Simulation summary

Ga4Zn5Li (R-3m) by GGA-PBEsol (remark: doubtful: it relaxed to a cell whose proportions differ from the given one's by over 8%) → calculated band gap 0.0 eV
Sn2ZrHfSe2Te6 (Pm), on the lattice of HfZrTi2Se2Te6 by rev-vdW-DF2 → electronic density of states near the Fermi level (within about 0.4 eV) 0.447 states/eV per atom
C14H14N4O6 (P-1), +3% uniaxial strain along [100], other dimensions held by PET-MAD-S 1.6+D3(BJ) (machine-learned potential) (remark: without LO-TO splitting) → highest phonon wavenumber at q = 0 (without LO–TO splitting) 3456 1/cm
Ni7AlGe2 (I4/mmm), +1.5% biaxial strain in the (001) plane by MS0 → electronic density of states near the Fermi level (within about 0.2 eV) 0.458 states/eV per atom
Al2CoLu (Cmcm) by PET-OMat-S (machine-learned potential) → formation enthalpy -0.5 eV atom⁻¹
MnCsC3N3 (Fm-3m) by GGA-PBEsol → net magnetization 0.1 μB per atom
BaCu2Ga5 (Immm) by SevenNet-0 (machine-learned potential) → softest optical mode frequency at q = 0 (negative if unstable) 46.58 1/cm
Cd3MnMg4S4Te4 (Cm), +4.5% uniaxial strain along [010], other dimensions held by TPSSh → net magnetization 0.3 μB per atom
Ge3Si5 (Fmm2) by HSE → calculated band gap 1.0 eV
Li4Si2S5O (Cm) by rev-vdW-DF2 → calculated minimum vertical band gap 1.189 eV
Ga2Sc2YN5 (R3m), on the lattice of YSc2In2N5 by r²SCAN → mean NN distance 2.299 Å, average of the 6 shortest interatomic distances from the Ga site 2.277 Å
MoTaSi2C4 (P3m1) by r²SCAN → formation enthalpy 0.0 eV atom⁻¹